Calculated properties

PBEsol ΔSCF on r2SCAN+rVV10 geometries predicts that a surface Ni atom (bonded to 4 Si, and to Se of the adsorbate; 0.2 Å above the adsorbate-free surface's top heavy atom) beside intact adsorbed H2Se on bare NiSi (010) substrate (Pnma axes, b < a, c) (at a coverage of 0.89/nm²) (remark: its lab check passed, but had no case like this; the thin slab distorts; the surface is metastable, as it has a lower form; at best metastable, as a reacted form is lower) has a core-level Ni 2p3/2 binding-energy shift (relative to the substrate's own line) of -0.66 eV.